Simulation summary

Task: estimate the WC result for HfTaNbN₃ (P3m1) (on the lattice of VTaNbN3).
Answer: density of states within about 0.2 eV of the Fermi level 0.353 states/eV per atom

Q: What does OFR2 give for BaMg₅Au₂ (Immm)?
A: The density of states within about 0.2 eV of the Fermi level is 0.577 states/eV per atom.

Task: estimate the PET-MAD-S 1.6 (machine-learned potential) result for BaAg₂ZnSn (Imm2).
Answer: shear modulus (Hill average) 16.74 GPa, Young's modulus (Hill average) 44.80 GPa, Poisson's ratio (Hill average) 0.338, longitudinal speed of sound in a polycrystal 3.098 km/s, transverse speed of sound in a polycrystal 1.532 km/s and elastic Debye temperature 175.1 K

Q: What does DFT-HSE06 give for stannite Cu₂ZnGeS₄ (I-42m)?
A: The calculated band gap is 1.69 eV.
When Cu2ZnGeS4 (I-42m) is measured, the band gap is 2.25 eV (stannite, 300 K, direct).

Task: estimate the SevenNet-l3i5 (machine-learned potential) result for Na₃SbF₆ (R3).
Answer: volume 15.4 Å³ per atom

Task: estimate the DFT-PBEsol result for Sc₂CoAs (Amm2) (-2.4% biaxial strain in the (010) plane).
Answer: density of states within about 0.2 eV of the Fermi level 0.792 states/eV per atom, mean Fermi velocity 2.338 10⁵ m/s, energy relative to the unstrained cell 11.22 meV/atom and mean in-plane stress, positive in tension -4.376 GPa

Q: What does HSE12 give for PbHg₂ZnTe₄ (P-4m2)?
A: The calculated band gap is 0.96 eV.

Q: What does SevenNet-l3i5 (machine-learned potential) give for Na₂TlPO₄ (I-42m)?
A: The volume is 15.3 Å³ per atom.